Formula  Space group  Case  Theory  Remark  λ_e-ph  Electron mean free path at 300 K [nm]
cubic Laves phase NaPt2  -  -  DFT (PBEsol)  -  0.274  12.71
orthorhombic LaYGaSn  Amm2  using the LaYGaAl cell parameters  DFT (r2SCAN)  -  0.420  3.349
monoclinic Ti3CN2  Cm  -  DFT (r2SCAN)  doubtful  1.408  1.053
orthorhombic TiWN2  Pmmn  -  DFT (r2SCAN)  doubtful  0.124  19.51
B27 TiSi  -  under biaxial strain of -0.5% in the (001) plane  DFT (PBEsol)  -  0.113  16.20
orthorhombic CoCuAl2  Cmme  using the IrCuAl2 cell parameters  DFT (PBEsol)  doubtful  0.124  56.33
orthorhombic BaSrMg4  Imm2  -  DFT (r2SCAN)  -  0.393  5.801
orthorhombic WRu3  Pmm2  -  DFT (r2SCAN)  -  0.702  5.149
cubic HfAuCuIn  F-43m  -  DFT (r2SCAN)  -  0.477  6.385
cubic Zr6PtCu  Pm-3  -  DFT (PBEsol)  doubtful  1.352  1.363
cubic Ta2WMo  Fm-3m  -  DFT (r2SCAN)  -  0.413  12.08
orthorhombic WNb2Al9  Fmmm  -  DFT (r2SCAN)  -  0.432  5.899